{"compound": "Pt8In", "space_group": "I4/mmm, No. 139", "method": "HSE12s", "calculated bandgap [eV]": 0.0}
{"compound": "Mg2HgZn2Se5", "space_group": "R3m, No. 160", "system": "(11-20)-oriented surface, 8.3 Å thin film", "method": "HSE03", "calculated bandgap [eV]": 2.4}